Sc_Li defect at the (11-20) 180° domain wall in R3c LiNbO3, Y-wall geometry, charge state +2, defect at (0.25, 0.25, 0.25) in the paraelectric parent's rhombohedral setting, one defect per 82 Å² of wall area | r2SCAN+rVV10 (remark: not checked against measurements) | DW migration barrier, defect-free, same wall area 0.212 eV
aluminum substituted on the hafnium site at the 180° domain wall on (010) in ferroelectric Pca2_1 Hf0.5Zr0.5O2, tetragonal pattern preserved, polar layers aligned, layered cation ordering alternating along c, charge state -1, defect at (0, 0, 0) in the nonpolar parent cell, one defect per 53 Å² of wall area, wall motion with O remaining inside its cation tetrahedron | HSE06 on r2SCAN+rVV10 geometries (remark: not checked against measurements) | DW migration barrier, defect-free, same wall area 0.145 eV
La in place of Hf at the 180° domain wall on (110) in polar orthorhombic (Pca21) Hf0.5Zr0.5O2, with the tetragonal pattern reversed and the polar layers in register, cations ordered in planes that alternate along c, charge -1, defect at (0.5, 0.5, 0) of the non-polar parent's cell, one defect per 74 Å² of wall, wall moving with oxygen crossing the cation plane | HSE06 on r2SCAN+rVV10 geometries (remark: not checked against measurements; depends on the cell's width) | DW migration barrier, defect-free, same wall area 0.283 eV
O in place of N at the 180° domain wall on (21-30) in wurtzite AlN, an IDB* with a kink every 2½ cells, whose step moves those kinks, at +4% biaxial strain across the polar axis, charge +1, one defect per 83 Å² of wall | PBEsol on r2SCAN+rVV10 geometries (remark: not checked against measurements) | DW migration barrier, defect-free, same wall area 0.581 eV
yttrium substituted on the hafnium site at the 180° domain wall on (010) in ferroelectric Pca2_1 HfO2, with the tetragonal pattern reversed and the polar layers in register, which is locally Pbca, charge -1, defect at (0, 0, 0) of the non-polar parent's cell, one defect per 53 Å² of wall, wall moving with oxygen staying in its cation tetrahedron | r2SCAN+rVV10 (remark: not checked against measurements) | DW migration barrier, defect-free, same wall area 2.124 eV
Sr on the Hf sublattice paired with a missing O atom at the 180° ferroelectric domain wall on (100) in polar orthorhombic (Pca2₁) HfO2, with the tetragonal pattern reversed and the polar layers in register, charge 0, defect at (0, 0, 0) and (0.25, -0.25, 0.25) of the non-polar parent's cell, 3-fold O site, one defect per 51 Å² of wall, wall moving with oxygen crossing the cation plane | LDA on r2SCAN+rVV10 geometries (remark: not checked against measurements) | DW migration barrier, defect-free, same wall area 0.124 eV
Y on the Hf sublattice paired with a missing O atom at the 180° ferroelectric domain wall on (010) in polar orthorhombic (Pca2₁) Hf0.5Zr0.5O2, tetragonal displacement pattern kept, polar layers unshifted, cations ordered on alternate (001) planes, +1 charge state, defect at (x, y, z) = (0, 0, 0) and (0.25, -0.25, -0.25) of the nonpolar parent cell, 3-fold O site, areal defect density 1/(53 Å²) on the wall, which moves with no O leaving its cation tetrahedron | LDA on r2SCAN+rVV10 geometries (remark: not checked against measurements) | DW migration barrier, defect-free, same wall area 0.080 eV
nitrogen substituted on the oxygen site at the 180° domain wall on (100) in ferroelectric Pca2_1 HfO2, with the tetragonal pattern reversed and the polar layers in register, charge -1, defect at (0.25, 0.75, 0.25) of the non-polar parent's cell, 3-fold O site, one defect per 51 Å² of wall, wall moving with oxygen crossing the cation plane | r2SCAN+rVV10 (remark: not checked against measurements) | DW migration barrier, defect-free, same wall area 0.097 eV